First-principles data

Crystal; System; Theory; Remark; Transition level above valence band of Si (0/-1) [eV]; Transition level below conduction band of Si (0/-1) [eV]; Transition level above valence band of amorphous SiO2 (0/-1) [eV]; Transition level below conduction band of amorphous SiO2 (0/-1) [eV]
W on Si's site near the interface of SiO2 on Si(001) (model 3); at a depth of 1.4 Å in amorphous SiO2 from interface 2, 4-fold coordinated by O; HSE06; "one site in one model; one charge is only metastable; includes a wider rearrangement of the stack; this method missed its lab check"; 1.86; -0.73; 5.92; 1.55